Computed values

compound, system, method, remark, result
amorphous SiCN:H dielectric whose H atomic fraction is 39% (represented by Si36N22C28H54), "reaction Si-H + H2 → Si-H + H2 of one molecule with one Si-H bond, one typical bond, r(Si–H) = 1.48 Å, CN(attacked Si) = 1 H + 1 N + 2 C, CN(leaving H) = 1 Si", PBE0-D3(BJ) on r²SCAN+rVV10 geometries, "barely checked against measurements; the glass is a bond-switching model; other bonds change too; probably about 0.2 eV too low, to judge by coupled cluster on molecules", ΔE‡ (relative to the separated gas molecule and glass) 2.46 eV; Ea (from the molecule's lowest state next to the bond) 2.63 eV
bare W(110) surface, "reaction [C2H5S]* + HfCl4 → Cl* + [C2H5S]HfCl3* at a full inhibitor layer of diethyl sulfide (bound by Et2S → C2H5S* + C2H5*; 2.7 per nm²), cell footprint 1.48 nm²", optB88-vdW//r²SCAN+rVV10, not checked against measurements; an unconfirmed saddle, transition-state energy relative to the separated reactants -0.53 eV
amorphous SiO2 with 4.1 OH per nm², "reaction O-H* + MoCl5 → O-MoCl4* + HCl at a full inhibitor layer of 1,3-dimethylimidazol-2-ylidene (bound by IMe + H* → C5H9N2*; 0.7 per nm²), 1.45 nm² cell", rev-vdW-DF2//r²SCAN+rVV10, not checked against measurements; one patch of a glass that a learned potential made; the slab has a lower form, "transition-state energy relative to the separated reactants -0.12 eV; activation energy Ea referenced to the adsorbed state 1.76 eV; increase in TS energy caused by the inhibitor, relative to the uninhibited surface, each at its best site 0.19 eV; reaction energy before product desorption, relative to the separated reactants -0.32 eV; reaction energy from the separated reactants to the separated products -0.38 eV"
hydrogenated amorphous silicon carbide (SiC:H) with 42% H (modelled as Si40C44H60), "reaction Si-H + HCl → Si-Cl + H2 of one molecule with one Si-H bond, at one 1.48 Å bond picked as typical, with the attacked Si bonded to H at 1.48, C at 1.92, C at 1.93 and C at 2.03 Å, and the leaving H to 1 Si", PBE0-D3(BJ) on r²SCAN+rVV10 geometries, "barely checked against measurements; the glass is a bond-switching model; probably about 0.2 eV too low, to judge by coupled cluster on molecules", ΔE‡ (relative to the separated gas molecule and glass) 1.72 eV; Ea (from the molecule's lowest state next to the bond) 1.55 eV
bare Co(0001) surface, "reaction [C2H3O2]* + HfCl4 → Cl* + [C2H3O2]HfCl3* at a full inhibitor layer of acetic acid (bound by AcOH → C2H3O2* + ½ H2; 6.8 per nm²), less one molecule per cell,, cell footprint 1.47 nm²", optB88-vdW//r²SCAN+rVV10, "not checked against measurements; from a constrained structure, not a true saddle", transition-state energy relative to the separated reactants -2.07 eV; activation energy Ea referenced to the adsorbed state 0.33 eV
amorphous HfSiO4, "reaction Hf-O + NH3 → Hf-NH2 + H-O of one molecule with one Hf-O bond, at one 2.11 Å bond picked as typical, with the attacked Hf bonded to 6 O, and the leaving O to 1 Si and 2 Hf at angles of 92° and 135° to the bond", r²SCAN+rVV10, "barely checked against measurements; a learned potential made the glass; other bonds change too; probably about 0.2 eV too low, to judge by coupled cluster on molecules; the search is unsure in glasses with a metal; the attacked bond doesn't fully break", ΔE‡ (relative to the separated gas molecule and glass) 1.49 eV; Ea (from the molecule's lowest state next to the bond) 1.91 eV
BPSG with an atomic ratio B:P:Si = 3:2:14 (modeled as Si28B6P4O75), "reaction B-O + HF → B-F + H-O of one molecule with one B-O bond, for one 1.36 Å bond taken as typical, with O (linking 1 B and 1 Si at 127°) displaced from the attacked B (3-fold coordinated by O)", PBE0-D3(BJ) on r²SCAN+rVV10 geometries, "barely checked against measurements; the glass is a bond-switching model; probably about 0.2 eV too low, to judge by coupled cluster on molecules; the attacked bond doesn't fully break", ΔE‡ (relative to the separated gas molecule and glass) 0.97 eV; Ea (from the molecule's lowest state next to the bond) 1.59 eV
amorphous HfO2 with 6.7 OH/nm², "reaction [C5H7O2]* + Hf(NMe2)4 → NMe2* + [C5H7O2]Hf(NMe2)3* (Hf(NMe2)4 = tetrakis(dimethylamido)hafnium) at a full inhibitor layer of acetylacetone (enol) (bound by Hacac + OH* → C5H7O2* + H2O; 3.3 per nm²), cell footprint 1.19 nm²", optB88-vdW//r²SCAN+rVV10, "not checked against measurements; from a constrained structure, not a true saddle; one patch of a glass that a learned potential made", transition-state energy relative to the separated reactants 1.13 eV; activation energy Ea referenced to the adsorbed state 2.13 eV
pristine (100) surface of TiN, "reaction [C4H7O]* + Mo(cht)(CO)3 → [C4H7O]Mo(cht)(CO)2* + CO (Mo(cht)(CO)3 = tricarbonyl(cycloheptatriene)molybdenum) at a full inhibitor layer of butanal (bound by butanal → C4H7O* + ½ H2; 5.6 per nm²), less one molecule per cell,, cell footprint 1.78 nm²", rev-vdW-DF2//r²SCAN+rVV10, "not checked against measurements; a spectator ligand has slipped on or left its metal; from a constrained structure, not a true saddle", transition-state energy relative to the separated reactants 1.65 eV
amorphous Si4O5N2, "reaction Si-N + HF → Si-F + H-N of one molecule with one Si-N bond, mean over 3 typical bonds", rev-vdW-DF2 on r²SCAN+rVV10 geometries, "barely checked against measurements; a learned potential made the glass; probably about 0.2 eV too low, to judge by coupled cluster on molecules; at some sites the attacked bond doesn't fully break; at some sites a higher saddle may lie on the way", ΔE‡ (relative to the separated gas molecule and glass) 0.95 eV; Ea (from the molecule's lowest state next to the bond) 1.36 eV
Cu2O(100) with 5.6 bridging OH per nm² (a model of copper's native oxide), "reaction [C2H3O2]* + MoCl5 → Cl* + [C2H3O2]MoCl4* at a full inhibitor layer of acetic acid (bound by AcOH + OH* → C2H3O2* + H2O; 5.6 per nm²), 1.43 nm² cell", r²SCAN+rVV10, not checked against measurements; its electronic state is in doubt; the top may be a constrained point on the way into the layer, transition-state energy relative to the separated reactants -0.64 eV
amorphous Al2O3 with 7.2 OH/nm², "reaction MoOF4 → MoOF3* + F* (with one of the surface's OH pulled off it and onto the Mo), cell footprint 1.11 nm²", optB88-vdW//r²SCAN+rVV10, r2SCAN+rVV10 missed its lab check on barriers; one patch of a glass that a learned potential made; the slab has a lower form, transition-state energy relative to the separated reactants -0.54 eV